DFT results

Formula & Symmetry & Method & Softest optical mode frequency at q = 0 (negative if unstable) [cm^-1] \\
\hline
Sn2ZrHfS8 & P3m1, No. 156 & PBE+D3(BJ) & 15.86 \\